formula & symmetry & theory & E$_{form}$ [eV atom⁻¹] & observed \\
\hline
CdRu$_2$Tm$_3$ & P4/mmm, no. 123 & r2SCAN & -0.51 & - \\
Sc3Sb2Te & Immm & r2SCAN & -1.21 & - \\
CdRh$_2$Zr & Fm-3m, no. 225 & r2SCAN & -0.70 & - \\
InPd$_7$Sm$_8$Sb$_{16}$ & I-4m2, no. 119 & PBEsol & -0.84 & - \\
MgBaF$_4$ & Cmcm, no. 63 & r2SCAN & -4.03 & - \\
ordered Mg$_{0.25}$Cd$_{0.5}$Zn$_{0.25}$Te & I-4, no. 82 & r2SCAN+rVV10 & -0.64 & - \\
CuAu-ordered Ga$_{0.5}$Al$_{0.5}$As & P-4m2, no. 115 & r2SCAN+rVV10 & -0.52 & - \\
PdK$_2$As$_2$ & Cmcm, no. 63 & r2SCAN+rVV10 & -0.61 & - \\
La2Au12Ga7 & P-3 & r2SCAN & -0.44 & - \\
In$_4$CuCa & Cmcm, no. 63 & r2SCAN & -0.32 & - \\
TiGeO$_4$ & Cmmm, no. 65 & r2SCAN+rVV10 & -2.63 & - \\
Zr$_5$Ge$_3$ & P6$_3$/mcm, no. 193 & r2SCAN+rVV10 & -0.90 & - \\
Bi$_3$Rh$_2$Ca$_3$ & Cmcm, no. 63 & r2SCAN & -0.71 & - \\
Sn$_8$Cd$_4$Be$_3$PdP$_{16}$ & I-4, no. 82 & r2SCAN & -0.17 & - \\
Mn$_2$Sr$_2$O$_5$ & Pbam, no. 55 & r2SCAN+rVV10 & -2.70 & - \\
3R-NbS2 & R3m & r2SCAN+rVV10 & -1.22 & NbS2 (phase not stated): formation enthalpy -356 kJ/mol (298.15 K) \\